Calculated properties

CuSbS$_2$O$_8$ in Pm, #6
functional: GGA-PBEsol
mean distance from the S site to its 4 nearest neighbours: 1.498 Å

MgBeS$_4$ in P2$_1$/c, #14
functional: GGA-PBE
mean distance from the S site to its 4 nearest neighbours: 2.378 Å

Mg$_2$CdZnS$_4$ in Pm, #6
functional: GGA-PBEsol
mean distance from the S site to its 4 nearest neighbours: 2.436 Å

MgZn$_3$S$_4$ in Cm, #8
functional: GGA-PBEsol
mean distance from the S site to its 4 nearest neighbours: 2.354 Å

HgZn$_5$S$_6$ in Pm, #6
functional: r²SCAN
mean distance from the S site to its 4 nearest neighbours: 2.374 Å